Computed values

Q: What does PET-MAD-S 1.6 (machine-learned potential) give for Ag3Al (space group Cmmm)?
A: The enthalpy of formation is -0.01 eV/atom.

Q: What does PBEsol give for GeSi5C2 (space group P3m1)?
A: The enthalpy of formation is 0.35 eV/atom.

Task: estimate the r²SCAN+D3(BJ)-ATM result for Cs5CuAs2 (space group R-3m).
Answer: enthalpy of formation -0.45 eV/atom

Task: estimate the HSE06 result for Mo4STe7 (space group P3m1) (remark: doubtful: it includes the strain energy of another functional's geometry).
Answer: enthalpy of formation -0.34 eV/atom

Q: What does r2SCAN give for Ta2ZrCN2 (space group P3m1)?
A: The enthalpy of formation is -1.16 eV/atom.

Task: estimate the LAK result for HfRh2Ga (space group I4/mmm).
Answer: enthalpy of formation -0.97 eV/atom

Task: estimate the r²SCAN-L result for Au2CuAl (space group P4/mmm).
Answer: enthalpy of formation -0.18 eV/atom

Q: What does HSE06 give for NbAuAg (space group Cmme)?
A: The enthalpy of formation is -0.10 eV/atom.

Task: estimate the SCAN+rVV10 result for Ga6P5As (space group P-4m2).
Answer: enthalpy of formation -0.43 eV/atom

Q: What does r2SCAN give for VMnAl (space group I4mm)?
A: The enthalpy of formation is -0.21 eV/atom.

Task: estimate the PBEsol result for HfSi3C4 (space group Amm2).
Answer: enthalpy of formation -0.04 eV/atom

Task: estimate the PBEsol result for KPH2 (space group Imm2).
Answer: enthalpy of formation -0.27 eV/atom